Computed values

HSE06+D3(BJ)-ATM predicts that trigonal Y2InN3 (space group No. 164) has a theoretical smallest direct gap of 3.055 eV.